SrHOI (P63mc) by MACE-MPA-0 (machine-learned potential) (remark: without LO-TO splitting) -> highest zone-center phonon 3590 cm-1
TaCu2Al (P4mm) by SevenNet-l3i5 (machine-learned potential) (remark: without LO-TO splitting) -> highest zone-center phonon 332 cm-1
CoPt2O6 (P-31m) by DFT (PBEsol) (remark: without LO-TO splitting) -> highest zone-center phonon 625 cm-1
MgAgCuIn (F-43m) by PET-OMat-S (machine-learned potential) (remark: without LO-TO splitting) -> highest zone-center phonon 207 cm-1
Y3PtPd2In3 (P-62m) by MACE-MPA-0 (machine-learned potential) (remark: without LO-TO splitting) -> highest zone-center phonon 158 cm-1
CdCoOS (P4/nmm) by CHGNet 0.3.0 (machine-learned potential) (remark: without LO-TO splitting) -> highest zone-center phonon 366 cm-1
TiAu9 (C2/m) by EAM (force field) (remark: without LO-TO splitting) -> highest zone-center phonon 192 cm-1
Pt3Ni7 (C2/m) by DFT (PBEsol) (remark: without LO-TO splitting) -> highest zone-center phonon 264 cm-1